First-principles data

Q: What does rev-vdW-DF2 give for CH3C(CH2)(CH3)N adsorbed on Mo(321) (remark: this method missed its lab check)?
A: The E_form (ref. CH4(g), NH3(g), H2(g)) is 0.89 eV.

Q: What does RPBE//rev-vdW-DF2 give for the dissociation step *CHCH(C)O → *CHCHO + *C on the (211) facet of Ir?
A: The activation barrier relative to the adsorbed reactant is 0.59 eV.